According to r2SCAN meta-GGA, B<sub>2</sub>Be<sub>7</sub>Se<sub>10</sub> [C2] has a B<sub>0</sub> of 79 GPa. According to r²SCAN+rVV10, C<sub>3</sub>O<sub>2</sub> (carbon suboxide) [Cmc2<sub>1</sub>] has a mass per unit volume of 2.17 g/cm3, an energy above the lowest-energy combination of other phases of 263 meV/atom and a cohesion energy of 6.33 eV/atom. At the r2SCAN meta-GGA level, As<sub>4</sub>Pa<sub>3</sub> [I-43d] (no spin) shows a V/N of 22 A^3/atom. At the DFT (PBE) level, Si<sub>2</sub>Ta<sub>2</sub>Y [P4/mbm] shows a formation energy from the elements of -0.6 eV/atom.